Calculated properties

| Formula | System | Method | Remark | ¹⁷O NMR quadrupolar coupling parameter C_Q [MHz] | Electric-field-gradient (EFG) asymmetry η |
|---|---|---|---|---|---|
| a-InGaZnO₄ model prepared by cooling at 270 K/ps | O atom (bonded to 1 In and 3 Ga; 2.94 Å from the defect) at interstitial H (charge -1; as H on metal; nearest metals Ga at 1.7 Å, In at 2.3 Å, Ga at 2.5 Å, Ga at 2.6 Å and Zn at 3.1 Å) | r2SCAN | such values missed their lab check; a learned potential made the glass; usually not the lowest form at this charge | 3.39 | 0.25 |